Computed values

## wurtzite gallium mononitride, (Be<sub>Ga</sub>–B<sub>Ga</sub>) defect complex, charge 0, spin 1/2, about Cs symmetry, nucleus: B with 4 N at 1.60 to 1.67 Å, part of the defect, 1.6 Å from the atom with the most spin
HSE06 hybrid DFT results
remark: in a test radical the isotropic part was over 25% off the all-electron value
principal ¹¹B hyperfine coupling constant of smallest magnitude: -16.7 MHz
intermediate-magnitude principal value of A(¹¹B): -24.2 MHz
¹¹B principal hyperfine component A<sub>zz</sub> (largest in magnitude): -25.3 MHz
part of the ¹¹B hyperfine constant a<sub>iso</sub> due to core-electron spin polarization: 2.23 MHz